DFT results

[HSEsol] MoW3Se8, sheet: theoretical minimum vertical band gap = 2.089 eV
[PBEsol+D3] Mg2CaCl6, two-dimensional structure: theoretical minimum vertical band gap = 5.546 eV